According to r²SCAN, a hafnium dopant on a scandium site (site 3 of 3) in GaN₆Sc₅ (P-3m1) (1 in 20) has a lattice constant a of 3.158 Å, a unit cell dimension c of 15.34 Å, a mean distance between the dopant and its 6 nearest neighbours of 2.213 Å and a change in average atomic volume of -0.003 %.
According to PBE, an arsenic dopant on a sulfur site (next to 2 Hf and 1 Zr) in a sheet of HfS₂Te₂Zr (1 in 12) has a lattice constant a of 3.814 Å, a b-axis lattice constant of 6.605 Å, a z_max − z_min of the atomic positions of 3.478 Å, a mean distance between the dopant and its 3 nearest neighbours of 2.623 Å and a relative change in area per atom of 0.946 %.
According to PBEsol, FeMnNi (P3m1) has a lattice constant a of 2.428 Å, a unit cell dimension c of 5.980 Å, a ρ_calc of 9.219 g cm⁻³, a nearest-neighbor distance averaged over all atoms of 2.368 Å and a minimum nearest-neighbour distance of 2.338 Å.
At the PBE+D3(BJ) level, Se substituting for S (site 3 of 6) in W2SnS6 (P3m1) (1 in 24) shows a lattice constant a of 3.299 Å, a unit cell dimension c of 18.04 Å, a mean distance between the dopant and its 3 nearest neighbours of 2.562 Å and a change in average atomic volume of 0.535 %.
According to PBE+D3(BJ), SSeSn (P3m1) has a lattice constant a of 3.747 Å and a unit cell dimension c of 11.83 Å.
At the PBE+D3(BJ) level, an arsenic dopant on a tellurium site (next to 2 Bi and 1 Sb) in BiSbSeTe₂ (P2₁/m) (12.5% As) shows a lattice constant a of 7.268 Å, a b-axis lattice constant of 4.200 Å, a unit cell dimension c of 10.06 Å, a mean distance between the dopant and its 3 nearest neighbours of 2.807 Å and a change in average atomic volume of -3.058 %.
At the PBE+D3(BJ) level, an iron dopant on a gallium site (site 1 of 4) in 4H-GaSe (12.5% Fe) shows a lattice constant a of 3.810 Å, a unit cell dimension c of 30.80 Å, a mean distance between the dopant and its 4 nearest neighbours of 2.274 Å and a change in average atomic volume of -1.857 %.
At the r²SCAN level, an oxygen dopant on a nitrogen site (next to 6 W) in CN₄Ta₂W₃ (P-6m2) (8.33% O) shows a lattice constant a of 2.918 Å, a unit cell dimension c of 14.62 Å, a mean distance between the dopant and its 6 nearest neighbours of 2.360 Å and a change in average atomic volume of 1.526 %.
According to PBE, AsIn₄N₃ (P-43m) has a lattice constant a of 5.334 Å.
According to PBE+D3(BJ), CdCl2-type I₂Ni (R-3m) (remark: not the ground state) has a lattice constant a of 3.902 Å, a unit cell dimension c of 19.36 Å, a ρ_calc of 6.098 g cm⁻³, a nearest-neighbor distance averaged over all atoms of 2.711 Å and a mean layer spacing of 6.454 Å. In the lab, I2Ni (R-3m) shows a = 3.892 Å (CdCl2 type) and a density of 5.83 g/cm³ (hexagonal).
According to PBE+D3(BJ), Hf₂Se₆V (C2/m) has a lattice constant a of 13.52 Å, a b-axis lattice constant of 3.598 Å, a unit cell dimension c of 8.627 Å, a ρ_calc of 7.276 g cm⁻³, a nearest-neighbor distance averaged over all atoms of 2.583 Å and a conventional-cell β of 106.5 degrees.
At the PBEsol level, a titanium dopant on a bismuth site (site 2 of 2) in a sheet of Bi₂InSbTe₆ (1 in 4) shows a lattice constant a of 4.223 Å, a b-axis lattice constant of 7.369 Å, a z_max − z_min of the atomic positions of 7.519 Å, a mean distance between the dopant and its 6 nearest neighbours of 2.797 Å and a relative change in area per atom of -2.371 %.